| crystal | system | theory | remark | result |
|---|---|---|---|---|
| a-InGaZnO4 (low density, 5.24 g/cc) | In atom (neighbours O at 2.07, 2.10, 2.12, 2.25 and 2.29 Å; nearest metal Ga at 2.92 Å; 3.22 Å from the defect) at interstitial H (charge 0; as H on metal; nearest metals In at 2.3 Å, Ga at 3.1 Å, In at 3.1 Å, Zn at 3.2 Å and In at 3.2 Å) | r2SCAN | a learned potential made the glass; this form is never the stable one in HSE06 | s contribution to the local spin moment in the PAW sphere -0.001 electrons; p-electron spin moment of the atom within its PAW sphere -0.001 electrons; l = 2 spin population in the atom's PAW augmentation sphere 0.000 electrons |
| amorphous indium-zinc oxide (5:1 In:Zn) | O atom (neighbours Zn at 2.03 Å (which has 4 O), In at 2.10 Å (5 O), In at 2.13 Å (6 O), Zn at 2.19 Å (5 O); H at 2.18 Å; 2.18 Å from the defect) at interstitial H (charge 0; as H on metal; nearest metals Zn at 1.9 Å, Zn at 2.8 Å, Zn at 3.0 Å, In at 3.0 Å and In at 3.1 Å) | LAK on r2SCAN geometries | a learned potential made the glass; this form is never the stable one in HSE06 | s contribution to the local spin moment in the PAW sphere 0.010 electrons; p-electron spin moment of the atom within its PAW sphere 0.130 electrons |